Within DFT-r2SCAN, a (101)-oriented tetragonal Cs2LuGaO4 surface (I-4) is found to have a surface energy of 0.74 J m-2. Within DFT-r2SCAN, a (010)-oriented orthorhombic CaGeN2 surface (Pca2_1) is found to have a surface energy of 0.92 J m-2.